Computed values

[r2SCAN molecular dynamics] bare wurtzite ZnO(10-10), recoil ejection of Zn from the surface, kick 50° from the outward normal at a random open azimuth to the Zn atom, which has 3 Zn-O bonds to the surface and lies 0.34 Å below the highest atom, 1.34 nm² cell at 0 K, one trajectory after a recoil of 10.81 eV (remark: may be off, as the trajectory didn't conserve energy well): local moment μ_Zn (within atomic spheres, t = 169.39 fs) = 0.01 μB, local moment μ_Zn (within atomic spheres, t = 217.39 fs) = 0.00 μB